## Co(CH2CHCH2)(CO)3 + H2O2 → Co(OOH)(CO)3 + CH3CHCH2 TS (protolysis, gas phase), S = 0 pathway
ωB97X-D3(BJ) results
breaking cobalt–carbon bond distance: 2.15 Å
MBO(Co–C) for the breaking bond: 0.83
breaking hydrogen–oxygen bond distance: 1.18 Å
MBO(H–O) for the breaking bond: 0.47
bond-forming Co···O distance: 1.95 Å
BO_Mayer(Co–O) of the forming bond: 0.53

## the gas-phase protolysis BBr3 + (CH3)2NNH2 → BBr2NHN(CH3)2 + HBr
PW6B95-D3(BJ)//ωB97X-D3(BJ) results
remark: the same calculation in ωB97M-V missed its lab check on activation energies
H(TS) − H(separated reactants) at 298 K on the singlet (S = 0) surface: -5.7 kJ mol⁻¹